Simulation summary

Formula  Space group  System  Theory  Remark  Result
Ruddlesden–Popper SRO327  I4/mmm  +1% uniaxial strain along [100]  DFT (PBE)  doubtful  strain-induced change in total energy 0.950 meV atom⁻¹
MgCd₄ZnS₆  P3m1  +2.4% biaxial strain in the (10-10) plane  PET-MAD-S 1.6 (machine-learned potential)  -  strain-induced change in total energy 7.435 meV atom⁻¹; mean in-plane stress (negative in compression) 2.067 GPa
Cu2ZnSnS4  I-4  -1.5% uniaxial strain along [001]  DFT (PBEsol)  -  strain-induced change in total energy 0.731 meV atom⁻¹; axial stress under uniaxial loading (tensile positive) -0.764 GPa
Zn₂SSe  P3m1  +4.5% biaxial strain in the (0001) plane  Stillinger-Weber (force field)  -  strain-induced change in total energy 34.90 meV atom⁻¹; mean in-plane stress (negative in compression) 5.774 GPa
CdInAlO₄  R3m  +1% uniaxial strain along [0001]  PET-OMAD-S (machine-learned potential)  -  strain-induced change in total energy 0.743 meV atom⁻¹; axial stress under uniaxial loading (tensile positive) 1.935 GPa
SiO2  Ima2  +1.6% biaxial strain in the (001) plane  PET-MAD-S 1.6 (machine-learned potential)  -  strain-induced change in total energy 3.917 meV atom⁻¹; mean in-plane stress (negative in compression) 2.117 GPa
aluminum orthotantalate  Cmc2₁  +1.5% biaxial strain in the (001) plane, other dimensions held  PET-OMat-S (machine-learned potential)  -  strain-induced change in total energy 6.440 meV atom⁻¹; mean in-plane stress (negative in compression) 5.440 GPa
Sc₅InN₆  C2/m  +1.6% biaxial strain in the (001) plane, other dimensions held  MACE-MPA-0+D3(BJ) (machine-learned potential)  -  strain-induced change in total energy 8.596 meV atom⁻¹; mean in-plane stress (negative in compression) 7.189 GPa
lanthanum yttriate  P3m1  -3.6% biaxial strain in the (11-20) plane, other dimensions held  DFT (PBE)  -  strain-induced change in total energy 35.42 meV atom⁻¹; mean in-plane stress (negative in compression) -10.95 GPa
In₃GaSe₄  P3m1  -2% biaxial strain in the (10-10) plane  MACE-MPA-0+D3(BJ) (machine-learned potential)  -  strain-induced change in total energy 4.215 meV atom⁻¹; mean in-plane stress (negative in compression) -1.205 GPa
Co₃Ni  P2/m  +1.5% uniaxial strain along [001]  EAM (force field)  -  strain-induced change in total energy 1.731 meV atom⁻¹; axial stress under uniaxial loading (tensile positive) 3.042 GPa
KNbO3  Pm-3m  +2.25% biaxial strain in the (001) plane  DFT (PBEsol)  -  strain-induced change in total energy 17.29 meV atom⁻¹; mean in-plane stress (negative in compression) 9.231 GPa
Fe₂Co₂N  P4/mmm  -0.8% biaxial strain in the (001) plane  MACE-MPA-0 (machine-learned potential)  -  strain-induced change in total energy 1.305 meV atom⁻¹; mean in-plane stress (negative in compression) -2.523 GPa
indium(II) telluride  -  isolated sheet, +2% biaxial strain in its plane  DFT (PBE)  -  strain-induced change in total energy 4.684 meV atom⁻¹; mean in-plane 2D stress (positive = tensile) 0.956 N/m
HfV₂H₄  I4₁/a  +2% biaxial strain in the (100) plane  MACE-MPA-0 (machine-learned potential)  -  strain-induced change in total energy 5.217 meV atom⁻¹; mean in-plane stress (negative in compression) 4.971 GPa
MgZnSi₂O₆  C2/c  +1.5% shear strain between [100] and [010]  DFT (r2SCAN)  -  strain-induced change in total energy 0.514 meV atom⁻¹; stress in shear 1.008 GPa
CSi₃  P3m1  +2.4% uniaxial strain along [0001], other dimensions held  DFT (PBEsol)  doubtful  strain-induced change in total energy 7.576 meV atom⁻¹
stannous selenide  -  isolated sheet, +1.5% biaxial strain in its plane  SevenNet-l3i5 (machine-learned potential)  -  strain-induced change in total energy 2.304 meV atom⁻¹; mean in-plane 2D stress (positive = tensile) 0.500 N/m
Co₆ZrSiGe₅  P6mm  -3% biaxial strain in the (0001) plane  LAK  -  strain-induced change in total energy 27.81 meV atom⁻¹; mean in-plane stress (negative in compression) -12.10 GPa
Sc₃InN₄  Cmmm  -1% uniaxial strain along [001]  SevenNet-0 (machine-learned potential)  -  strain-induced change in total energy 0.958 meV atom⁻¹; axial stress under uniaxial loading (tensile positive) -2.614 GPa
Zr₅Al₂C₃  R3̄m  -0.8% biaxial strain in the (11-20) plane  PET-MAD-S 1.6 (machine-learned potential)  -  strain-induced change in total energy 1.962 meV atom⁻¹; mean in-plane stress (negative in compression) -2.304 GPa
In₂GaPAs₂  Imm2  +0.5% biaxial strain in the (100) plane  DFT (PBE)  -  strain-induced change in total energy 0.468 meV atom⁻¹; mean in-plane stress (negative in compression) 0.588 GPa
CdZn2Te3  I-4m2  +3% shear strain between [001] and [110]  DFT (PBEsol)  -  strain-induced change in total energy 2.231 meV atom⁻¹; stress in shear 0.791 GPa
Al₈C₃Si₃  Cm  +2% biaxial strain in the (001) plane, other dimensions held  PET-OMat-S (machine-learned potential)  -  strain-induced change in total energy 8.325 meV atom⁻¹; mean in-plane stress (negative in compression) 3.984 GPa
HfMoN₂  P6̄m2  +2.25% shear strain between [11-20] and [0001]  MACE-MPA-0 (machine-learned potential)  -  strain-induced change in total energy 1.784 meV atom⁻¹; stress in shear 2.296 GPa
cesium hexafluorotitanate(IV)  P3̄m1  -2.4% uniaxial strain along [1-100]  DFT (LDA)  -  strain-induced change in total energy 1.284 meV atom⁻¹; axial stress under uniaxial loading (tensile positive) -1.039 GPa
InGaAsSb  P3m1  +1.5% shear strain between [0001] and [1-100]  CHGNet 0.3.0 (machine-learned potential)  -  strain-induced change in total energy 0.007 meV atom⁻¹; stress in shear 0.021 GPa
WMoC  Pnc2  +2% uniaxial strain along [100]  MACE-MPA-0 (machine-learned potential)  -  strain-induced change in total energy 5.142 meV atom⁻¹; axial stress under uniaxial loading (tensile positive) 6.504 GPa
η2-AlCu  -  +2.4% biaxial strain in the (100) plane  PET-MAD-S 1.6 (machine-learned potential)  -  strain-induced change in total energy 11.34 meV atom⁻¹; mean in-plane stress (negative in compression) 5.426 GPa
Fe₂CoPtNi₄  Pmm2  +4.5% uniaxial strain along [010]  MACE-MPA-0 (machine-learned potential)  -  strain-induced change in total energy 14.55 meV atom⁻¹; axial stress under uniaxial loading (tensile positive) 8.917 GPa
Nb3MoSe8  Pmm2  +3% biaxial strain in the (010) plane  rev-vdW-DF2  doubtful  strain-induced change in total energy 19.04 meV atom⁻¹
In2Ga2AlAs5  Cm  +1% uniaxial strain along [001]  DFT (r2SCAN)  -  strain-induced change in total energy 0.542 meV atom⁻¹; axial stress under uniaxial loading (tensile positive) 0.717 GPa